First-principles data

ordered SnSe0.75S0.25 [Pm-3m, no. 221] by SevenNet-0 (machine-learned potential) (remark: doubtful: the cell and its end members may not have kept one structure) -> SnSe–SnS mixing energy (Fm-3m endmembers as reference) 9.044 meV atom⁻¹
ordered SnSe0.25S0.75 [Pm-3m, no. 221] by HSE06 (remark: doubtful: it includes the strain energy of another functional's geometry) -> SnSe–SnS mixing energy (Fm-3m endmembers as reference) 10.95 meV atom⁻¹